Q: What does DFT-r2SCAN give for Ga2P3N7 (P21212)?
A: The E_f is -0.36 eV atom⁻¹.

Task: estimate the r2SCAN+U+rVV10 result for Tl3V5O14 (P31m).
Answer: E_f -2.08 eV atom⁻¹

Q: What does DFT-r2SCAN give for ThCo4Pb (I-4m2)?
A: The E_f is 0.08 eV atom⁻¹.

Task: estimate the DFT-r2SCAN result for Hf3Au2C2 (R-3m).
Answer: E_f -0.85 eV atom⁻¹

Task: estimate the DFT-r2SCAN result for TiW3 (Immm).
Answer: E_f -0.06 eV atom⁻¹

Q: What does r2SCAN+rVV10 give for BAs (P63mc)?
A: The E_f is -0.12 eV atom⁻¹.

Task: estimate the DFT-r2SCAN result for Ca2InGaO5 (Ima2).
Answer: E_f -2.50 eV atom⁻¹

Q: What does DFT-r2SCAN give for Ta4Ni2Rh3Ir7 (P-4m2)?
A: The E_f is -0.66 eV atom⁻¹.

Task: estimate the DFT-r2SCAN result for Hf2O(AsO4)2 (Cmce).
Answer: E_f -2.48 eV atom⁻¹

Task: estimate the DFT-r2SCAN result for KTa2S4 (Pmmn).
Answer: E_f -1.42 eV atom⁻¹

Q: What does r2SCAN+rVV10 give for CsY3Te4 (R-3m)?
A: The E_f is -1.61 eV atom⁻¹.

Q: What does DFT-r2SCAN give for CdBeTe2 (P-4m2)?
A: The E_f is -0.46 eV atom⁻¹.

Task: estimate the DFT-r2SCAN result for Cu2ZnSiSeS3 (Cm).
Answer: E_f -0.62 eV atom⁻¹

Task: estimate the r2SCAN+rVV10 result for ZnGa2SnN4 (Pc).
Answer: E_f -0.43 eV atom⁻¹

Task: estimate the r2SCAN+rVV10 result for UO2(SO4) (C2/m).
Answer: E_f -2.36 eV atom⁻¹
Experiment gives UO2(SO4) (phase not stated) a formation enthalpy of -1888 kJ/mol, or -2.446 eV/atom (298 K).

Q: What does DFT-r2SCAN give for Sr7La5Os4O24 (P1)?
A: The E_f is -2.68 eV atom⁻¹.